Calculated properties

| compound | space group | method | DOS within ~0.4 eV of EF [states/eV per atom] | spin polarization around the Fermi energy [%] |
|---|---|---|---|---|
| ZrNbFeCo3 | R3m, no. 160 | mBEEF | 1.010 | -10.93 |